| Formula | Space group | Functional | Remark | ΔE_mix vs. R3m Sb₂SSe₂ and R3m Bi₂SSe₂ [meV per atom] |
|---|---|---|---|---|
| Bi1 S2 Sb3 Se4 | Pm | HSE06+D3(BJ) | doubtful: it includes the strain energy of another functional's geometry | 0.503 |